Computed values

wurtzite GaN with Li on 4.17% of the cation sites and P on 4.17% of the cation sites, stress-free, one quasi-random Ga44Li2P2N48 cell by r2SCAN+rVV10 => mean bond length around Li 2.017 Å